Task: estimate the r2SCAN result for MnFeSi4 [P4/mmm].
Answer: magnetisation 0.14 T and spin polarisation at Fermi level -37 %

Q: What does r²SCAN shifted to the HSE06 gap give for Cs4SrCd3F12 [No. 229]?
A: The refractive index at long wavelengths is 1.54, the electronic permittivity is 2.38, the refractive index at 589 nm is 1.55, the Abbe number is 76, the onset of direct absorption at 1 per μm is 7.17 eV and the calculated onset above band gap is 1.14 eV.

Task: estimate the r²SCAN+rVV10 result for Y5Si2Te2 [No. 64].
Answer: energy of formation -1.2 eV/atom

Q: What does r2SCAN give for Pd5Cu7 [No. 12]?
A: The mean Bader charge (Pd) is -0.26 e and the mean Bader charge (Cu) is 0.19 e.

Q: What does r2SCAN give for NaPd3Sn2 [No. 183]?
A: The energy of formation is -0.5 eV/atom.

Q: What does r²SCAN shifted to the HSE06 gap give for BaCuCrS3 [No. 63]?
A: The calculated onset above band gap is 0.39 eV, the onset of direct absorption at 10 per μm is 1.47 eV, the direct absorption at 589 nm is 16 per μm and the efficiency of an ideal solar cell 0.5 μm thick by direct absorption is 19.2 %.

Task: estimate the r²SCAN+U result for Mo2P4O15 [P21].
Answer: elastic constant (C44) 49.2 GPa, elastic constant (C55) 36.1 GPa, elastic constant (C66) 47.8 GPa, elastic constant (C15) -1.6 GPa, elastic constant (C25) -4.2 GPa and elastic constant (C35) 1.6 GPa

Q: What does r2SCAN give for Bi6TaO12 [No. 148]?
A: The states at the Fermi level is 0.49 per eV per atom.

Task: estimate the r2SCAN result for Mo3OsBe8 [No. 156].
Answer: mean interband ε2 from 800 to 2500 nm 45

Q: What does r²SCAN+rVV10 give for Rb2MgU2Te6 [No. 12]?
A: The sizes of spin moments (with spin-orbit coupling, U) is 2.06 μB.

Q: What does r²SCAN+U give for Rb2K4Co2O5 [No. 136]?
A: The electrons per atom (filled shells, O 2p) is 5.3 and the band centre from the valence band top (filled shells, O 2p) is -2.18 eV.

Q: What does HSE06 give for K3Al2H9 [P63/mmc]?
A: The calculated least direct gap is 4.44 eV and the calculated band gap with spin-orbit coupling is 4.13 eV.